First-principles data

Task: estimate the SCAN+rVV10 result for Fe2BC3 (space group Fmm2, #42).
Answer: N(E) within ~0.4 eV of EF 0.348 states/eV per atom, spin polarisation in the vicinity of the Fermi level -51.84 % and largest single-site spin moment (m_max) 2.465 μB

Q: What does WC give for L12 Pt3In (space group Pm-3m, #221) (+1.6% uniaxial strain along [110])?
A: The calculated VBM–CBM gap is 0.00 eV.
Experimentally, unstrained Pt3In (Cu3Au type, Pm-3m) has a band gap of 0 eV (a metal, no gap).

Q: What does SCAN give for TlFeCl6 (space group R-3, #148)?
A: The magnetic moment is 0.62 μ_B/atom.

Q: What does mBEEF give for MoNbS4 (space group Pmmn, #59) (remark: doubtful: it includes the strain energy of another functional's geometry)?
A: The enthalpy of formation is -0.94 eV per atom.

Task: estimate the PBEsol result for Sc4PtNi2Al (space group R-3m) (-1.5% biaxial strain in the (0001) plane, other dimensions held).
Answer: N(E) within ~0.2 eV of EF 0.696 states/eV per atom, elastic strain energy 6.535 meV atom⁻¹ and average in-plane stress (tensile positive) -4.291 GPa

Task: estimate the TASK result for Mg2Cd3SeSTe3 (space group C2221, #20).
Answer: calculated VBM–CBM gap 2.63 eV

Task: estimate the LDA (VWN) result for TaCo2B4 (space group Immm, #71).
Answer: N(E) within ~0.2 eV of EF 0.281 states/eV per atom

Q: What does PBEsol give for FeCu2 (space group Fmmm, #69) (-0.75% biaxial strain in the (001) plane) (remark: not the ground state)?
A: The maximum distance from Cu to its first-shell neighbors is 2.562 Å and the ε⊥ (normal to the (001) plane) is 0.984 %.